Computed values

hybrid DFT (HSE06) gives the N–As complex (N$_\text{O}$–As$_\text{Si}$) in low quartz (SiO$_2$) (charge +1, spin 1/2, about C1 symmetry, nucleus: O with 2 Si at 1.60 to 1.62 Å, 2.67 Å from the atom with the most spin) an isotropic hyperfine parameter a for ¹⁷O of -2.57 MHz, an axial component of the ¹⁷O hyperfine tensor, (A∥ − A$_{iso}$)/2 of -7.82 MHz, a nuclear quadrupole coupling constant of ¹⁷O of -5.32 MHz, an electric field gradient asymmetry parameter of 0.38, a spin-up minus spin-down electron count in the atom's Voronoi cell of 0.041 electrons and a s-orbital spin population in the atom's PAW sphere of 0.001 electrons.
DD-PBE0 on HSE06 geometries gives N on O's site in rutile GeO2 in P42/mnm (charge 0, spin 1/2, about C2v symmetry, nucleus: O with 3 Ge at 1.88 to 1.90 Å, 2.47 Å from the atom with the most spin) an isotropic hyperfine parameter a for ¹⁷O of 5.47 MHz, an axial component of the ¹⁷O hyperfine tensor, (A∥ − A$_{iso}$)/2 of -1.23 MHz, a nuclear quadrupole coupling constant of ¹⁷O of 7.62 MHz and a spin-up minus spin-down electron count in the atom's Voronoi cell of 0.001 electrons.
r²SCAN on HSE06 geometries gives the C–C complex (C$_\text{O}$–C$_\text{O}$) in monoclinic HfO$_2$ in P2$_1$/c, no. 14 (charge -1, spin 1/2, on the O site with 4 Hf at a mean 2.20 Å and the O site with 3 Hf at a mean 2.08 Å, about C1 symmetry, nucleus: O with 3 Hf at 2.02 to 2.14 Å, 2.97 Å from the atom with the most spin) (remark: in a test radical the isotropic part was over 25% off the all-electron value) an isotropic hyperfine parameter a for ¹⁷O of -6.85 MHz and an axial component of the ¹⁷O hyperfine tensor, (A∥ − A$_{iso}$)/2 of -3.50 MHz.
r²SCAN on HSE06 geometries predicts that the O–H complex (O$_\text{i}$–H$_\text{i}$) in ordered Hf$_{0.5}$Zr$_{0.5}$O$_2$ in Pc, no. 7 (polar orthorhombic phase, Hf and Zr in alternate (001) planes, charge 0, spin 1/2, about C1 symmetry, nucleus: O with 1 O at 2.05 Å, 2 Zr at 2.10 to 2.16 Å and 1 Hf at 2.20 Å, 2.05 Å from the atom with the most spin) (remark: this charge is never the stable one; in a test radical the isotropic part was over 25% off the all-electron value) has an isotropic hyperfine parameter a for ¹⁷O of -81.2 MHz and an axial component of the ¹⁷O hyperfine tensor, (A∥ − A$_{iso}$)/2 of -66.4 MHz.
r²SCAN on HSE06 geometries gives the vacancy–vacancy complex (V$_\text{O}$–V$_\text{Al}$) in theta-Al$_2$O$_3$ in C2/m, no. 12 (charge +2, spin 3/2, on the Al site with 4 O at a mean 1.77 Å and the O site with 3 Al at a mean 1.83 Å, about Cs symmetry, nucleus: O with 2 Al at 1.90 to 1.91 Å, with the most spin) (remark: the ground state is unsure; in a test radical the isotropic part was over 25% off the all-electron value) an isotropic hyperfine parameter a for ¹⁷O of -34.3 MHz and an axial component of the ¹⁷O hyperfine tensor, (A∥ − A$_{iso}$)/2 of -42.9 MHz.
hybrid DFT (HSE06) predicts that C replacing O in m-ZrO$_2$ (charge +2, spin 1, on the O site with 3 Zr at a mean 2.09 Å, about C1 symmetry, nucleus: O with 4 Zr at 2.15 to 2.28 Å, 2.67 Å from the atom with the most spin) (remark: this charge is never the stable one; the ground state is unsure) has an isotropic hyperfine parameter a for ¹⁷O of -6.80 MHz, an axial component of the ¹⁷O hyperfine tensor, (A∥ − A$_{iso}$)/2 of -2.45 MHz, a nuclear quadrupole coupling constant of ¹⁷O of -0.53 MHz, an electric field gradient asymmetry parameter of 0.48, a spin-up minus spin-down electron count in the atom's Voronoi cell of 0.040 electrons and a s-orbital spin population in the atom's PAW sphere of 0.002 electrons.
DD-PBE0 on HSE06 geometries predicts that Rh replacing Ga in InGaZnO$_4$ in P2/m, no. 10 (Ga and Zn ordered in rows, charge +1, spin 1/2, about Cs symmetry, nucleus: O with 1 Rh at 1.86 Å and 2 Zn at 2.06 Å, 1.86 Å from the atom with the most spin) has an isotropic hyperfine parameter a for ¹⁷O of -10.7 MHz, an axial component of the ¹⁷O hyperfine tensor, (A∥ − A$_{iso}$)/2 of -21.5 MHz, a nuclear quadrupole coupling constant of ¹⁷O of -9.26 MHz and a spin-up minus spin-down electron count in the atom's Voronoi cell of 0.106 electrons.
hybrid DFT (HSE06) predicts that a vacancy of Sn in rutile SnO2 in P42/mnm (charge -1, spin 1/2, about C1 symmetry, nucleus: O with 3 Sn at 2.05 to 2.09 Å, 2.57 Å from the atom with the most spin) (remark: the state is in doubt) has an isotropic hyperfine parameter a for ¹⁷O of -10.7 MHz, an axial component of the ¹⁷O hyperfine tensor, (A∥ − A$_{iso}$)/2 of -6.05 MHz, a nuclear quadrupole coupling constant of ¹⁷O of 6.64 MHz, an electric field gradient asymmetry parameter of 0.25, a spin-up minus spin-down electron count in the atom's Voronoi cell of 0.031 electrons and a s-orbital spin population in the atom's PAW sphere of 0.001 electrons.
hybrid DFT (HSE06) gives Mg replacing Ga in β-Ga$_2$O$_3$ (charge 0, spin 1/2, on the Ga site with 6 O at a mean 2.00 Å, about C1 symmetry, nucleus: O with 2 Ga at 1.81 to 1.82 Å and 1 Mg at 1.98 Å, 2.86 Å from the atom with the most spin) an isotropic hyperfine parameter a for ¹⁷O of -6.13 MHz, an axial component of the ¹⁷O hyperfine tensor, (A∥ − A$_{iso}$)/2 of -5.85 MHz, a nuclear quadrupole coupling constant of ¹⁷O of 5.49 MHz, an electric field gradient asymmetry parameter of 0.58, a spin-up minus spin-down electron count in the atom's Voronoi cell of 0.032 electrons and a s-orbital spin population in the atom's PAW sphere of 0.001 electrons.
r²SCAN on HSE06 geometries gives a H interstitial defect in rutile (TiO$_2$) (charge 0, spin 1/2, about C1 symmetry, nucleus: O with 3 Ti at 1.89 to 2.05 Å, 2.05 Å from the atom with the most spin) (remark: in a test radical the isotropic part was over 25% off the all-electron value) an isotropic hyperfine parameter a for ¹⁷O of 1.14 MHz and an axial component of the ¹⁷O hyperfine tensor, (A∥ − A$_{iso}$)/2 of -1.19 MHz.
DD-PBE0 on HSE06 geometries gives the vacancy–N complex (V$_\text{O}$–N$_\text{O}$) in wurtzite ZnO (charge 0, spin 1/2, about Cs symmetry, nucleus: O with 4 Zn at 1.94 to 1.99 Å, 1.94 Å from the atom with the most spin, mean of 2 alike, the higher in isotropic coupling's size of 2 such) (remark: this charge is never the stable one) an isotropic hyperfine parameter a for ¹⁷O of -18.2 MHz, an axial component of the ¹⁷O hyperfine tensor, (A∥ − A$_{iso}$)/2 of -3.94 MHz, a nuclear quadrupole coupling constant of ¹⁷O of -0.85 MHz and a spin-up minus spin-down electron count in the atom's Voronoi cell of 0.026 electrons.
hybrid DFT (HSE06) gives Ge on In's site next to N on O's site in bixbyite In2O3 in Ia-3 (charge +1, spin 1/2, on the In site with 6 O at a mean 2.18 Å, about C1 symmetry, nucleus: O with 1 Ge at 1.98 Å and 3 In at 2.26 to 2.29 Å, 2.64 Å from the atom with the most spin) (remark: this charge is never the stable one) an isotropic hyperfine parameter a for ¹⁷O of -18.8 MHz, an axial component of the ¹⁷O hyperfine tensor, (A∥ − A$_{iso}$)/2 of -12.2 MHz, a nuclear quadrupole coupling constant of ¹⁷O of 3.46 MHz, an electric field gradient asymmetry parameter of 0.72, a spin-up minus spin-down electron count in the atom's Voronoi cell of 0.068 electrons and a s-orbital spin population in the atom's PAW sphere of 0.003 electrons.